Computed values

CoNi6Rh2 in C2/m, #12
functional: r2SCAN meta-GGA
site moments (Co): 2.08 μB
site moments (Rh): 0.69 μB

Ba2RhF8 in C2/m
functional: r2SCAN meta-GGA
field gradient Vzz (Ba): 13.8 ×10²¹ V/m²
field gradient's asymmetry (Ba): 0.17
quadrupole coupling size (Ba): 78.5 MHz
highest NQR line (Ba): 39.4 MHz
field gradient Vzz (Rh): -21.4 ×10²¹ V/m²
field gradient's asymmetry (Rh): 0.44

Sc10Ge6C in P-31m, #162
functional: r2SCAN meta-GGA
plasma frequency: 1.85 eV
rms Fermi velocity: 2.14 ×10⁵ m/s
resistivity times mean free path: 34.0 ×10⁻¹⁶ Ω m²
lowest plasma frequency: 1.64 eV
highest plasma frequency: 2.21 eV
resistivity times mean free path along best axis: 23.0 ×10⁻¹⁶ Ω m²

BiGa2IrO8 in Cmmm, #65
functional: r2SCAN meta-GGA
electrons per atom (filled shells, Bi 6s): 1.1
band centre from the valence band top (filled shells, Bi 6s): -9.46 eV
electrons per atom (filled shells, Bi 6p): 1.1
band centre from the valence band top (filled shells, Bi 6p): -5.07 eV
electrons per atom (filled shells, Ga 4s): 0.5
band centre from the valence band top (filled shells, Ga 4s): -6.69 eV

La2IrCu in P4/mmm, #123
functional: r2SCAN meta-GGA
permittivity at 633 nm (ε1): 7.7
permittivity at 633 nm (ε2): 20

Y4ScTe5 in I4/mmm, #139
functional: r²SCAN+rVV10
permittivity at 633 nm (ε1): -0.09
permittivity at 633 nm (ε2): 3.6

CsK2SbI6 in R3
functional: r²SCAN+rVV10
field gradient Vzz (Cs): 3.43 ×10²¹ V/m²
field gradient's asymmetry (Cs): 0.00
quadrupole coupling size (Cs): 0.285 MHz
highest NQR line (Cs): 0.061 MHz
field gradient Vzz (Sb): -0.40 ×10²¹ V/m²
field gradient's asymmetry (Sb): 0.00

ordered Ba0.5Sr0.5Cu5 in Pmmm, #47
functional: r2SCAN meta-GGA
interband ε2 (3 eV): 7.1
interband ε2 (5 eV): 4.9

Cs2Li2SiO4 in P-1, #2
functional: HSE06 hybrid DFT
calculated band gap: 5.53 eV

KGaHfCl6 in P-31c, #163
functional: r²SCAN+rVV10
mean Bader basin volume (K): 21.4 Å³
mean Bader basin volume (Ga): 25.2 Å³
mean Bader basin volume (Hf): 11.5 Å³
mean Bader basin volume (Cl): 33.3 Å³

CaLa3Rh4O12 in Pm, #6
functional: r2SCAN meta-GGA
formation energy: -2.27 eV per atom

C2H9GaN2 in Cc, #9
functional: r²SCAN+rVV10
mean Bader basin volume (N): 11.4 Å³
mean Bader basin volume (H): 7.7 Å³
mean Bader basin volume (Ga): 13.8 Å³
mean Bader basin volume (C): 9.3 Å³

La2OS2 in Cmc21, #36
functional: HSE06 hybrid DFT
calculated least direct gap: 3.17 eV
calculated band gap with spin-orbit coupling: 3.06 eV

ScTiAl2 in P4/mmm, #123
functional: r2SCAN meta-GGA
nearest neighbours (Ti–Al): 2.84 Å
nearest neighbours (Sc–Sc): 2.92 Å

Nb4CoGa in P4/mcc, #124
functional: r2SCAN meta-GGA
colour CIELAB (L*): 81
colour CIELAB (a*): 2
colour CIELAB (b*): 3
colour CIELAB (C*): 4

Ag2CuGeTe4 in I-4, #82
functional: r²SCAN+rVV10
absorption of a small sphere in water (400 to 700 nm): 11 μm²/μm³
absorption of a small sphere in water (700 to 1350 nm): 11 μm²/μm³

C4H14Li2O12P4 in C2/c
functional: r²SCAN+rVV10
density: 1.94 g/cm³

C8H34Al2N6O16P4 in P-1, #2
functional: r²SCAN+rVV10
formation energy: -1.05 eV per atom

Zr2Pd2GaBi in I-42d, #122
functional: r²SCAN with spin–orbit coupling
valence spin splitting: 0.00 meV
conduction spin splitting: 15 meV
conduction spin splitting coefficient α: 0.36 eV Å

Mg5PdAu2In2 in P4/mbm, #127
functional: r2SCAN meta-GGA
mean Bader charge (Mg): 1.53 e
mean Bader charge (Pd): -2.69 e
mean Bader charge (Au): -2.04 e
mean Bader charge (In): -0.45 e

ludwigite-type Ni2CrO2(BO3)
functional: r²SCAN+U
elastic constant (C44): 53.0 GPa
elastic constant (C55): 79.2 GPa
elastic constant (C66): 127 GPa

Zr8C3As2N3 in P-3m1, #164
functional: r2SCAN meta-GGA
reflectance (450 nm): 38 %
reflectance (550 nm): 50 %
reflectance (633 nm): 60 %
reflectance (650 nm): 61 %

Sc5CoPt2In2 in P4/mbm
functional: r2SCAN meta-GGA
mean Bader basin volume (Sc): 12.0 Å³
mean Bader basin volume (Co): 27.8 Å³
mean Bader basin volume (Pt): 27.5 Å³
mean Bader basin volume (In): 29.3 Å³

AcSiBO5 in P3121
functional: r2SCAN meta-GGA
electrons per atom (filled shells, B 2p): 1.0
band centre from the valence band top (filled shells, B 2p): -5.98 eV
electrons per atom (filled shells, O 2p): 4.9
band centre from the valence band top (filled shells, O 2p): -2.81 eV